Computed values

orthorhombic LaSbSe (space group Pnma); r²SCAN; atomic volume: 28 Å³ per atom
tetragonal intermetallic Hf$_2$Co$_2$Zn (space group P4/mbm); r²SCAN; shear elastic modulus: 59 GPa; modulus of elasticity in tension: 155 GPa
L12 YIn$_3$; r²SCAN; shear elastic modulus: 26 GPa; modulus of elasticity in tension: 68 GPa
BaCu3Sn4O12 (space group Im-3); r2SCAN+U; shear elastic modulus: 97 GPa; modulus of elasticity in tension: 251 GPa
Cu7Sn4ReSe4S8 (space group P1, triclinic); r²SCAN; atomic volume: 22 Å³ per atom
tetragonal Ag$_2$HgSiO$_4$ (space group I$\bar{4}$), (100) slab; r²SCAN (remark: perhaps lowered by a distortion); surface energy per unit area: 0.4 J m-2
orthorhombic Ga$_3$O$_3$N (space group Ima2); r²SCAN; net magnetic moment μ: 0.0 μB per atom
orthorhombic Fe$_{10}$OF$_{19}$ (space group Amm2), (010) slab; r2SCAN+U; surface energy per unit area: 0.9 J m-2
rhombohedral Cr$_{15}$Ta$_{16}$O$_{84}$(SeO$_4$) (space group R3m); r2SCAN+rVV10; ρ: 5.09 g/cm³; formation energy with respect to competing phases: 3 meV/atom; E$_{coh}$: 6.03 eV/atom
low-temperature V$_3$O$_5$; r2SCAN+U; ρ: 4.69 g/cm³; formation energy with respect to competing phases: -10 meV/atom [measured: density = 4.76 g/cm³ (Magnéli phase)]
Pd2In (space group Pnma); PBEsol; ρ: 11.22 g/cm³; formation energy with respect to competing phases: -7 meV/atom; DOS(E$_F$): 0.44 per eV per atom
rhombohedral HoB (holmium boride) (space group R$\bar{3}$m); r2SCAN+D4; ΔE$_f$: -0.5 eV/atom